[r²SCAN] Ca2Pd6H in Fm-3m, No. 225: magnetic moment = 0.0 μ_B/atom
[rev-vdW-DF2] LiPd2 in R-3m, No. 166: magnetic moment = 0.0 μ_B/atom
[HSE06] LaMgAsO in P4/nmm, No. 129: magnetic moment = 0.0 μ_B/atom
[r²SCAN] Ba4AlNbO8 in Cmmm, No. 65: magnetic moment = 0.0 μ_B/atom
[r²SCAN+rVV10] Y3Te4 in Pm-3m: magnetic moment = 0.0 μ_B/atom
[r²SCAN] Be4ZnSiC4 in P-4m2, No. 115: magnetic moment = 0.0 μ_B/atom
[rev-vdW-DF2] Hf2Se in P-3m1, No. 164: magnetic moment = 0.0 μ_B/atom
[r²SCAN] Re7Os2Pt in Amm2, No. 38: magnetic moment = 0.0 μ_B/atom